Simulation summary

According to r²SCAN, an ordered alloy with Pt on 1 of 16 W sites in W (space group Im-3m) (neutral W15Pt cell of symmetry Pm-3m, in tension along [100], other stresses relaxed) has a d(W–W) (most elongated W–W bond, tensile strain ε = 12.5%) of 3.670 Å, a d(W–W) (most elongated W–W bond, tensile strain ε = 15%) of 3.750 Å, a d(W–W) (most elongated W–W bond, tensile strain ε = 16.2%) of 3.787 Å and a d(W–W) (most elongated W–W bond, tensile strain ε = 17.5%) of 3.790 Å.